Ru₂PrSi₂ [I4/mmm]
functional: r²SCAN
field gradient Vzz (Ru): 5.75 ×10²¹ V/m²
field gradient's asymmetry (Ru): 0.00
quadrupole coupling size (Ru): 63.9 MHz
highest NQR line (Ru): 19.2 MHz
field gradient Vzz (Si): 3.15 ×10²¹ V/m²
field gradient's asymmetry (Si): 0.00

NbPd5P [P4/mmm]
functional: r²SCAN
field gradient Vzz (Nb): 5.27 ×10²¹ V/m²
field gradient's asymmetry (Nb): 0.00
quadrupole coupling size (Nb): 40.8 MHz
highest NQR line (Nb): 6.80 MHz
field gradient Vzz (P): 3.60 ×10²¹ V/m²
field gradient's asymmetry (P): 0.00

BiCrTiO<sub>6</sub> [No. 102]
functional: r²SCAN+U
field gradient Vzz (Bi): -12.3 ×10²¹ V/m²
field gradient's asymmetry (Bi): 0.43
quadrupole coupling size (Bi): 125 MHz
highest NQR line (Bi): 20.6 MHz
field gradient Vzz (Cr): 0.95 ×10²¹ V/m²
field gradient's asymmetry (Cr): 0.73

C<sub>32</sub>H<sub>28</sub>N<sub>4</sub>NiO<sub>8</sub> [No. 2]
functional: r²SCAN+rVV10
field gradient Vzz (Ni): -3.66 ×10²¹ V/m²
field gradient's asymmetry (Ni): 0.53
quadrupole coupling size (Ni): 14.3 MHz
highest NQR line (Ni): 7.49 MHz

Sr<sub>3</sub>Mg<sub>2</sub>Ag<sub>7</sub> [No. 166]
functional: r²SCAN
field gradient Vzz (Mg): -0.76 ×10²¹ V/m²
field gradient's asymmetry (Mg): 0.00
quadrupole coupling size (Mg): 3.66 MHz
highest NQR line (Mg): 1.10 MHz

Ca<sub>6</sub>GaSn<sub>2</sub> [No. 189]
functional: r²SCAN
field gradient Vzz (Ga): 1.94 ×10²¹ V/m²
field gradient's asymmetry (Ga): 0.00
quadrupole coupling size (Ga): 8.04 MHz
highest NQR line (Ga): 4.02 MHz
field gradient Vzz (Sn): 13.6 ×10²¹ V/m²
field gradient's asymmetry (Sn): 0.00

NbFeGe [Pnma]
functional: r²SCAN
field gradient Vzz (Nb): -2.07 ×10²¹ V/m²
field gradient's asymmetry (Nb): 0.21
quadrupole coupling size (Nb): 16.0 MHz
highest NQR line (Nb): 2.66 MHz
field gradient Vzz (Fe): -1.77 ×10²¹ V/m²
field gradient's asymmetry (Fe): 0.81

Ti<sub>8</sub>Al<sub>2</sub>C<sub>3</sub>N<sub>3</sub> [No. 164]
functional: r²SCAN
field gradient Vzz (Al): -4.22 ×10²¹ V/m²
field gradient's asymmetry (Al): 0.00
quadrupole coupling size (Al): 15.0 MHz
highest NQR line (Al): 4.49 MHz